DFT results

compound & method & interface energy per unit area [J m⁻²] \\
\hline
Ca/6H-SiC (0001) Schottky junction & r²SCAN & 0.94 \\
WNi$_{4}$/Si (110) Schottky junction & r²SCAN & -0.73 \\